[rev-vdW-DF2] SiH4 adsorbed on Ru(0001) precovered with 1.9 acac per nm², 1.59 nm² cell, acac: acetylacetonate (remark: an adsorbed state may be short-lived; it may split as it lands): shortest bond from adsorbate H to surface Ru = 1.83 Å, longest Si-H bond length within the adsorbate = 1.52 Å